At the r2SCAN ΔSCF on r2SCAN+rVV10 geometries level, a Si atom (bonded to 4 Cl, and to N of the surface) of intact adsorbed SiCl4 on clean β-Si3N4(0001) surface (coverage 0.67 per nm²) (remark: its lab check passed, but had no case like this; the surface is metastable, as it has a lower form; at best metastable, as a reacted form is lower) shows a Si 2p3/2 initial-state shift vs. the substrate line of 3.58 eV.
At the r2SCAN ΔSCF on r2SCAN+rVV10 geometries level, a Si atom (bonded to N and 3 C; one of 2 alike) of intact adsorbed SiMe3(NHSiMe3) on clean Mo(110) (coverage 0.89 per nm²) (remark: not checked against measurements) shows an initial-state part of the Si 2p3/2 shift (relative to Si bonded to N and 3 C in gaseous SiMe3(NHSiMe3), after adding the adsorbate-free surface's work function) of 1.87 eV.
According to r2SCAN ΔSCF on r2SCAN+rVV10 geometries, a Si atom (bonded to 2 N and 2 C) of intact adsorbed SiMe2(NMe2)2 on Ru(0001), with a quarter layer of O in hcp hollows (2×2) (coverage 0.99 per nm²) (remark: not checked against measurements) has an initial-state part of the Si 2p3/2 shift (relative to Si bonded to 2 N and 2 C in gaseous SiMe2(NMe2)2, after adding the adsorbate-free surface's work function) of 1.87 eV.
According to r2SCAN ΔSCF on r2SCAN+rVV10 geometries, a Si atom (bonded to 2 N and 2 C) of intact adsorbed SiMe2(NMe2)2 on clean Cu(111) (coverage 1.14 per nm²) (remark: not checked against measurements) has an initial-state part of the Si 2p3/2 shift (relative to Si bonded to 2 N and 2 C in gaseous SiMe2(NMe2)2, after adding the adsorbate-free surface's work function) of 2.44 eV.